Simulation summary

1. L11 PtCu in R-3m, at 12 GPa: DFT-LDA computed band gap 0.00 eV